First-principles data

formula, space group, theory, remark, result
GeSb2Se2Te2, I-4m2, PET-OMat-S (machine-learned potential), without LO-TO splitting, top zone-centre optical mode 137 cm^-1
Zn₂Al₃, "C2/m, monoclinic", MACE-MPA-0 (machine-learned potential), -, volume 16.1 Å3/atom